Simulation summary

## α-cristobalite SiO2(101) with 4.9 single silanols per nm², reaction Zr-O-H* + InMe3 → Zr-O-InMe2* + CH4 (next cycle's ligand exchange; following O-H* + ZrCl4 → O-ZrCl3* + HCl and then O-ZrCl3* + H2O → O-ZrCl2(OH)* + HCl and then O-ZrCl2(OH)* + H2O → O-ZrCl(OH)2* + HCl and then O-ZrCl(OH)2* + H2O → O-Zr(OH)3* + HCl; the grafted Zr is bonded to one O and one OH of the surface), 1.63 nm² cell
transition-state theory on HSE06-D3(BJ)//r²SCAN+rVV10 results
remark: r2SCAN+rVV10 missed its lab check on barriers
log10 of the first-order rate constant in s⁻¹ for barrier crossing from the adsorbed state at 300 °C: 6.9
log10 of the first-order rate constant in s⁻¹ for barrier crossing from the adsorbed state at 400 °C: 7.5